First-principles data

compound  space group  system  functional  result
MnPdNi6  P-6m2  -  GGA-PBEsol  density 9.486 g/cm³; mean distance to the nearest neighbour 2.477 Å; lattice constant a 5.036 Å; lattice constant c 4.093 Å; mean distance from the Mn site to its 12 nearest neighbours 2.523 Å
cubic MnMg6O8  #225  +1% strain applied along the [001] axis  GGA-PBEsol  density 3.710 g/cm³; mean distance to the nearest neighbour 2.006 Å; shortest distance from O to its first shell of neighbours 1.911 Å; longest distance from O to its first shell of neighbours 2.120 Å; mean transverse strain -0.230 %
trigonal TiSn2Se6  #162  -  r2SCAN+rVV10  density 5.530 g/cm³; mean distance to the nearest neighbour 2.625 Å; lattice constant a 6.543 Å; lattice constant c 6.149 Å; mean distance from the Sn site to its 6 nearest neighbours 2.706 Å
SrAs2Se3S  P1  P1 order with 41% unlike pairs  r²SCAN  density 4.131 g/cm³; mean distance to the nearest neighbour 2.412 Å; lattice constant a 7.046 Å; lattice constant b 7.525 Å; lattice constant c 8.465 Å